DFT results

1. MgO (P4₂/mnm): r2SCAN meta-GGA mh (∥ ab) 2.3 mₑ, hole effective mass along the c axis 6.8 mₑ
2. rhombohedral NdOF (R-3m): r2SCAN meta-GGA mh (∥ ab) 1.8 mₑ
3. NaAgMnTe₂ (P3m1): r2SCAN+rVV10 mh (∥ ab) 0.44 mₑ, hole effective mass along the c axis 4.0 mₑ
4. C₁₆H₁₅N₃O₃S (P-1): r2SCAN+rVV10 hole band mass in a direction inclined at 20° to [001] 1.1 mₑ, effective mass of holes in a direction inclined at 25° to [1−10] 4.0 mₑ, effective mass of holes at 9° to the bc-plane normal 19 mₑ
5. GaNpBr₄ (Imma): r2SCAN+rVV10 hole effective mass along a 1.1 mₑ
6. CsBiCuBr6 (P1): r2SCAN+rVV10 hole band mass in a direction inclined at 6° to [001] 2.2 mₑ, effective mass of holes in a direction inclined at 8° to [110] 3.2 mₑ, effective mass of holes in a direction inclined at 6° to [1−10] 4.9 mₑ
7. NaMnNpBr6 (P-31c): r2SCAN+U+rVV10 hole effective mass along the c axis 35 mₑ
8. C12H18Cl4N4Zn (P-1): r2SCAN+rVV10 effective mass of holes at 4° to the a-axis 7.5 mₑ, effective mass of holes at 4° to the b-axis 12 mₑ
9. ScHTe (P-6m2): r2SCAN meta-GGA mh (∥ ab) 0.11 mₑ, hole effective mass along the c axis 0.80 mₑ
10. K₂Al₂O₃F₂ (C2/m): r2SCAN meta-GGA hole effective mass along a 1.2 mₑ, effective hole mass parallel to b 4.6 mₑ
11. ordered SrZr₀.₂Ti₀.₈O₃ (R-3m): r2SCAN meta-GGA mh (∥ ab) 2.0 mₑ, hole effective mass along the c axis 2.3 mₑ
12. TiV2MoO6 (R3): r2SCAN+U mh (∥ ab) 11 mₑ